MgZn5TeSSe4 (Cm); r2SCAN+D3(BJ) (remark: doubtful: it includes the strain energy of another functional's geometry); alloy formation enthalpy from the Cm parent compounds MgZn₅S₂Se₄ and MgZn₅Te₂Se₄: 20.04 meV per atom